Q: What does DFT (r2SCAN) give for a vacancy of Hf next to interstitial Li in monoclinic HfO2 in P21/c (remark: the atom fills the vacancy)?
A: The metastable transition level above valence band (-2/-3) is 0.67 eV.